{"formula": "CaHfRh", "sg": "P4/nmm, No. 129", "xc": "r2SCAN", "nearest neighbours (Hf–Rh) [Å]": 2.64, "nearest neighbours (Ca–Rh) [Å]": 3.23}
{"formula": "CsV2Cl8", "sg": "C2/m, No. 12", "xc": "r2SCAN+U+rVV10", "magnetisation [T]": 0.10, "spin polarisation at Fermi level [%]": 100}
{"formula": "Ba6Bi2SbP", "sg": "P21/c", "xc": "r2SCAN+rVV10", "electron density of states mass [m_e]": 0.22, "effective density of conduction states at 300 K [per cm³]": 2.6e+18, "distance to the next conduction band [eV]": 0.57, "hole mass [m_e]": 2.9, "hole density of states mass [m_e]": 6.6, "effective density of valence states at 300 K [per cm³]": 4.3e+20}
{"formula": "Ti6IrN", "sg": "P-1, No. 2", "xc": "r2SCAN", "unscreened plasma energy of free electrons [eV]": 2.15, "least unscreened plasma energy over polarisations [eV]": 1.62, "lowest plasmon [eV]": 16.26, "sunlight absorbed by an opaque piece [%]": 43, "daylight through a 10 nm film [%]": 18, "width of hyperbolic range [eV]": 0.00}
{"formula": "Sc2Cu5Zn12", "sg": "R-3m", "xc": "r2SCAN", "unscreened plasma energy of free electrons [eV]": 4.45, "least unscreened plasma energy over polarisations [eV]": 4.16, "lowest plasmon [eV]": 12.92, "plasmonic quality −ε1/ε2 at 633 nm": 0.71, "sunlight absorbed by an opaque piece [%]": 32, "daylight through a 10 nm film [%]": 36}
{"formula": "Cu2Mn3V(PO4)6", "sg": "P1", "xc": "r2SCAN+U", "computed least direct gap [eV]": 0.76}
{"formula": "AgHfF5", "sg": "Immm", "xc": "r2SCAN shifted to the HSE06 gap", "onset of direct absorption at 1 per μm [eV]": 5.67, "computed onset above band gap [eV]": 0.84, "onset of direct absorption at 10 per μm [eV]": 6.37, "direct absorption at 589 nm [per μm]": 0.00, "efficiency of an ideal solar cell 0.5 μm thick by direct absorption [%]": 0.0}
{"formula": "Gd5Ru2O12", "sg": "C2/m", "xc": "r2SCAN", "distance to the next valence band of its spin [eV]": 0.15}
{"formula": "Co3PtN", "sg": "Pm-3m", "xc": "r2SCAN", "states at the Fermi level per eV per atom of its element (Co 3d)": 1.14, "states at the Fermi level per eV per atom of its element (Pt 5d)": 0.56, "states at the Fermi level per eV per atom of its element (N 2p)": 0.14}
{"formula": "ScZr2C2", "sg": "Immm, No. 71", "xc": "r2SCAN", "reflectance (450 nm) [%]": 36, "reflectance (550 nm) [%]": 38, "reflectance (633 nm) [%]": 39, "reflectance (650 nm) [%]": 39}
{"formula": "ordered Mg0.25Zn1.75Rh", "sg": "P-1, No. 2", "xc": "r2SCAN", "mean Bader charge (Mg) [e]": 1.57, "mean Bader charge (Rh) [e]": -0.75, "mean Bader charge (Zn) [e]": 0.20}
{"formula": "LiC5H3O4N2·H2O", "sg": "P1, No. 1", "xc": "r2SCAN+rVV10", "hole density of states mass [m_e]": 13, "effective density of valence states at 300 K [per cm³]": 1.1e+21, "distance to the next valence band [eV]": 0.28}